r²SCAN on r²SCAN+rVV10 geometries run on borosilicate glass with an atomic ratio B:Si = 4:15 (modeled as Si30B8O72), one N2 molecule, at one cell's bottleneck, in a ring of 6 Si, 2 B and 8 O atoms, centred 1.99 Å from the nearest atom of the undisturbed glass, closest contact N to O 2.64 Å (remark: not checked against measurements; the glass is a bond-switching model) finished: barrier to permeation (highest point of the easiest path through the glass, relative to the free gas) = 0.96 eV, barrier to diffusion (highest point of the easiest path through the glass, relative to the lowest site) = 1.07 eV